Calculated properties

- Sr2IrGa2 (C2/m), neutral Ga interstitial, 30-atom cell: HSE06 N(E) within ~0.4 eV of EF 0.509 states/eV per atom
- hexagonal LaYNi4Ga2 (P-6m2): TM N(E) within ~0.4 eV of EF 0.667 states/eV per atom
- hexagonal ordered HfSb0.25As0.5P0.25 (P-6m2), substitutional Sn impurity at the Sb site (Sn_Sb), substituted fraction x = 1/4: r2SCAN N(E) within ~0.4 eV of EF 0.301 states/eV per atom
- La6SiP2S3 (C2/m), neutral P vacancy, 36-atom cell: r2SCAN N(E) within ~0.4 eV of EF 0.396 states/eV per atom
- tetragonal YTaGe (I4/mmm), neutral Ta vacancy (V_Ta), 30 atoms/cell: PBEsol N(E) within ~0.4 eV of EF 0.888 states/eV per atom
- trigonal Ba3Sn2BiO9 (P-3m1), neutral Bi-on-Sn antisite (Bi_Sn), 30 atoms/cell: PBEsol N(E) within ~0.4 eV of EF 0.085 states/eV per atom
- Hf2TiV2S10 (P-3m1), Fe substituting for V, 1 in 6: r²SCAN+rVV10 (remark: doubtful: the cells may differ in a second way, such as a distortion that only some of them made, so their differences needn't come from the stated change) N(E) within ~0.4 eV of EF 0.342 states/eV per atom, near-EF spin polarization 53.09 %
- monoclinic La2CuSn4 (Pm): BLYP N(E) within ~0.4 eV of EF 0.348 states/eV per atom
- Ru2Si (Pnma), Cd substituting for Ru (site 2 of 2), 1 in 16: LDA N(E) within ~0.4 eV of EF 0.778 states/eV per atom
- tetragonal YFeC (P42/mmc): LDA N(E) within ~0.4 eV of EF 0.808 states/eV per atom, near-EF spin polarization -42.03 %, largest atomic spin magnetic moment 1.451 μ_B
- tetragonal VMnGa (I4mm), neutral Ga vacancy (Vac_Ga), 27 atoms/cell: r2SCAN N(E) within ~0.4 eV of EF 0.727 states/eV per atom
- orthorhombic V2Pd3Au3 (Fmmm): HSE06 N(E) within ~0.4 eV of EF 0.208 states/eV per atom, near-EF spin polarization 50.39 %, largest atomic spin magnetic moment 2.490 μ_B
- L12 TaRh3 (Pm-3m), substitutional Ti impurity at the Rh site (Ti_Rh), substituted fraction x = 1/24: r²SCAN+SOC N(E) within ~0.4 eV of EF 0.565 states/eV per atom
- monoclinic ScHf2ZrN4 (P2/m): optB88-vdW N(E) within ~0.4 eV of EF 0.289 states/eV per atom
- monoclinic CaRuZn (C2/m): PBEsol N(E) within ~0.4 eV of EF 0.616 states/eV per atom
- monoclinic ScCu9Ga2 (C2/m), substitutional Hg impurity at the Ga site (Hg_Ga), substituted fraction x = 1/6: BLYP N(E) within ~0.4 eV of EF 0.460 states/eV per atom